Calculated properties

According to PET-MAD-S 1.6 (machine-learned potential), BeSn2ZnTe4 in C2/m has a formation energy of -0.15 eV/atom. At the PET-MAD-S 1.6 (machine-learned potential) level, tetragonal SnAlMg$_{4}$ in #123 shows a formation energy of -0.04 eV/atom. According to DFT (PBEsol), rhombohedral Zn$_{2}$MgS$_{3}$ in #160 has a formation energy of -1.01 eV/atom. According to DFT (r2SCAN), monoclinic In$_{3}$BP$_{3}$As in #8 has a formation energy of -0.14 eV/atom.